tetragonal TaRu₃ (space group I4/mmm) by r²SCAN → root-mean-square displacement of Ta along one axis at 298 K 0.063 Å, root-mean-square displacement of Ru along one axis at 298 K 0.060 Å